Computed values

When Cu/Cu(111), single adatom at an A-type step is calculated with PBEsol (remark: the same calculation in r2SCAN+rVV10 missed its lab check on barriers), the hopping barrier on the upper terrace is 0.064 eV, the hopping barrier along the step's foot is 0.355 eV, the barrier for descending the step by a hop, from its upper edge is 0.627 eV, the Ehrlich-Schwoebel barrier by a hop (descent saddle less terrace saddle) is 0.552 eV, the barrier for descending the step by exchange, from its upper edge is 0.438 eV and the Ehrlich-Schwoebel barrier by exchange (descent saddle less terrace saddle) is 0.363 eV. We ran RPBE on a single Rh adatom at a B-type step on Rh(111) with Ru in every other edge site (remark: the same calculation in r2SCAN+rVV10 missed its lab check on barriers; the added element's arrangement is assumed) and found that its hopping barrier on the upper terrace is 0.229 eV, its hopping barrier along the step's foot is 0.706 eV, its barrier for descending the step by a hop, from its upper edge is 0.222 eV, its Ehrlich-Schwoebel barrier by a hop (descent saddle less terrace saddle) is -0.175 eV, its barrier for descending the step by exchange, from its upper edge is 0.406 eV and its Ehrlich-Schwoebel barrier by exchange (descent saddle less terrace saddle) is 0.009 eV. We ran PBEsol on a single Mg atom adsorbed at a close-packed step of Mo(110) (remark: the same calculation in r2SCAN+rVV10 missed its lab check on barriers) and found that its hopping barrier on the upper terrace is 0.195 eV, its hopping barrier along the step's foot is 0.242 eV, its barrier for descending the step by a hop, from its upper edge is 0.602 eV and its Ehrlich-Schwoebel barrier by a hop (descent saddle less terrace saddle) is 0.524 eV.